fluorite-type CuAl2, neutral aluminum vacancy (V_Al), Cu-rich limit, 48-atom supercell by DFT-PBEsol (remark: doubtful: it includes the strain energy of another functional's geometry) -> ΔEf 2.00 eV